orthorhombic iridium monoboride (IrB) in No. 63 ((010) biaxial strain, ε = +3%) was studied in HSE, where its mean atomic volume equals 11.6 Å3/atom.

Within r2SCAN+SOC, tetragonal Y4Au3Zn in No. 123 is found to have a DOS near EF (about ±0.2 eV) of 0.542 states/eV per atom.

rhombohedral CoCr2SnO6 in No. 146 (same cell size and shape as MnCr2SnO6) was studied in GGA-PBEsol, where its magnetic moment equals 0.30 Bohr magnetons per atom.

ScYSe3 in P21/m was studied in GGA-PBEsol, where its mean atomic volume equals 25.7 Å3/atom.

rhombohedral strontium manganite (SrMnO3) in No. 167 (magnetic ordering: ferromagnetic) was studied in DFT-LDA (remark: doubtful: it includes the strain energy of another functional's geometry), where its formation energy from the elements equals -2.62 eV per atom.

tetragonal Cd4Cu3 in No. 139 was studied in GGA-PBEsol, where its D_calc equals 9.394 g/cm^3, its average nearest-neighbor distance ⟨dNN⟩ equals 2.648 Å, its lattice constant a equals 3.051 Å, its unit-cell edge length c equals 24.31 Å and its average first-shell bond length around the Cd site equals 2.939 Å.

tetragonal LiAgAlInS4 in No. 82 was studied in r²SCAN, where its electron band mass equals 0.30 m_0.

Hf4CoP in P4/mcc was studied in optB88-vdW, where its formation energy from the elements equals -0.63 eV per atom.

Within r2SCAN+rVV10, monoclinic WSnTe4 in No. 8 is found to have a D_calc of 8.205 g/cm^3, an average nearest-neighbor distance ⟨dNN⟩ of 2.819 Å, a lattice constant a of 13.94 Å, a b of 3.645 Å, a unit-cell edge length c of 6.571 Å and a β (conventional cell) of 99.67 degrees.

Within GGA-PBEsol, tetragonal TaMoN in No. 129 (-2% uniaxial deformation along [001]) is found to have a R at 589 nm of 45.17 %, an index of refraction n for 589 nm light of 3.637, an optical constant k at λ = 589 nm of 2.243, an index of refraction n for 193 nm light of 1.478 and an optical constant k at λ = 193 nm of 2.427.

monoclinic C16H8Br2P2O2 in No. 14 was studied in HISS (remark: doubtful: the cells may differ in a second way, such as a distortion that only some of them made, so their differences needn't come from the stated change), where its theoretical energy gap equals 1.65 eV.

Within GGA-PBEsol, tetragonal ordered Pd4Se0.5S0.5 in No. 81 (-1.6% uniaxial deformation along [100]) is found to have a DOS near EF (about ±0.2 eV) of 0.475 states/eV per atom, a strain energy Es of 1.721 meV per atom and a stress along the uniaxial loading direction (positive for tension) of -2.330 GPa.

orthorhombic Fe5Co4Si3 in No. 44 was studied in r²SCAN, where its mean atomic volume equals 10.8 Å3/atom.

Within PBEsol+SOC, SrCrO2 in P4/mmm (+2% biaxial strain in the (100) plane) is found to have a magnetic moment of 0.00 Bohr magnetons per atom.

tetragonal CoPt4Ni2Cu in No. 99 was studied in PBEsol+SOC, where its magnetic moment equals 0.52 Bohr magnetons per atom.

Within PET-OMAD-S (machine-learned potential), monoclinic ordered Sb2S0.5Se2.5 in No. 12 is found to have a wavenumber of the lowest-lying optical phonon at the Brillouin zone centre (negative if imaginary) of -63.66 cm-1.